formula & symmetry & theory & remark & heat of formation [eV per atom] \\
\hline
Zn$_4$Se$_3$Te & Cm, No. 8 & PBE & - & -0.66 \\
PbGe5C2 & P3m1 & r²SCAN & doubtful: it includes the strain energy of another functional's geometry & 1.16 \\